DFT results

## rhombohedral Cs₄SeTe (R3̄m)
r2SCAN meta-GGA results
density ρ: 3.707 g/cm³
average nearest-neighbor distance: 3.702 angstrom
a-axis length: 6.156 angstrom
lattice constant c: 30.22 angstrom
average first-shell bond length around the Cs site: 3.993 angstrom

## monoclinic lithium calcium iodide (Li₂CaI₄) (C2/m)
DFT (PBEsol) results
transverse elastic wave velocity in the polycrystal: 1.168 km/s
θD from elastic constants: 118.8 K

## orthorhombic HfSn₂ intermetallic (Cmcm), biaxially strained by -2.25% in the (001) plane
HISS results
calculated energy band gap: 0.0 eV

## trigonal AcCuTeO₆ (P312)
r2SCANh results
net magnetic moment μ: 0.2 μ_B/atom